compound  symmetry  system  functional  result
iron ruthenium sulfide Fe3RuS8  P2/m, monoclinic  temperature: 300  Boltzmann equation in r2SCAN+rVV10  minimum principal component of κph(300 K) from the BTE at the r²SCAN level 25.64 W/m-K; κL,max/κL,min at 300 K (r2SCAN, BTE) 2.05
bismuth magnesium telluride Bi2MgTe4  R-3m, rhombohedral  -  Boltzmann equation in r2SCAN+rVV10  minimum principal component of κph(300 K) from the BTE at the r²SCAN level 0.63 W/m-K; r2SCAN Boltzmann-equation mean phonon linewidth relative to frequency at 300 K 3.67 %; average κL at 300 K (BTE, r2SCAN) 1.45 W/m-K